Computed values

TiSi₂ (space group Fddd), C54-type cell with c > a > b, one-dimensional strain along the normal to (010), lateral dimensions kept constant
functional: DFT (r2SCAN)
remark: past the first instability in r2SCAN
separation of the titanium–silicon neighbours most extended by the load at 18% applied tensile strain: 3.139 Å
separation of the titanium–silicon neighbours most extended by the load at 19.4% applied tensile strain: 3.173 Å
separation of the titanium–silicon neighbours most extended by the load at 21% applied tensile strain: 3.212 Å
separation of the titanium–silicon neighbours most extended by the load at 24% applied tensile strain: 3.285 Å